{"formula": "amorphous In-Ga-Zn oxide (In:Ga:Zn = 1:1:4)", "case": "O atom (neighbours Ga at 1.83 Å (which has 4 O), Zn at 1.92 Å (4 O), Zn at 1.98 Å (4 O)), defect-free, quenched sample 2", "xc": "HSE06 ΔSCF on r²SCAN geometries", "remark": "not checked against measurements; a learned potential made the glass", "oxygen 1s core-level binding energy minus its mean value in the film without defects [eV]": -0.06}
{"formula": "Si(100)-(2×1):Cl (one Cl on each dimer atom) with 1.7 Cl per nm² replaced by F", "case": "reaction Cl(surface) + HF(g) → F(surface) + HCl(g), 1.18 nm² cell", "xc": "RPA@PBEsol//r²SCAN+rVV10", "remark": "r2SCAN+rVV10 missed its lab check on metals", "average reaction energy from zero to this coverage [eV]": -0.14}
{"formula": "HfF4 (100) surface", "case": "top Hf atom (originally bonded to 6 F) carrying 2 Cl (the surface has 2 F fewer), 1.52 nm² cell", "xc": "r²SCAN+rVV10", "remark": "a state may be metastable", "net Bader charge on the Hf atom [e]": 2.75, "total Bader charge of the ligands [e]": -1.21, "Δz of the Hf atom (positive outward) [Å]": 0.07, "shortest hafnium–surface bond length [Å]": 2.11, "residual coordination number of the Hf atom to the surface": 5}
{"formula": "methylated amorphous SiO2 (a model of SiOCH), with 2.8 Si-CH3 and 1.4 OH per nm²", "case": "RuO4 adsorbed on a full inhibitor layer of HCOOH (bound by HCOOH + OH* → CHO2* + H2O; 1.4 per nm²), 1.45 nm² cell, gas at 10 Pa", "xc": "transition-state theory on r²SCAN+rVV10", "remark": "not checked against measurements; one patch of a glass that a learned potential made; the slab may have a lower form; with estimated vibrations", "common logarithm of the fraction of sites occupied by the intact molecule at equilibrium at 250 °C, disregarding reactions": -6.9}